crystal; symmetry; method; result
InGa2Al2N5; R3m; PET-OMat-S (machine-learned potential); bulk elastic modulus 162 GPa
Pt2SiO4; Fd-3m, cubic; GGA-PBEsol; E_f -0.66 eV atom⁻¹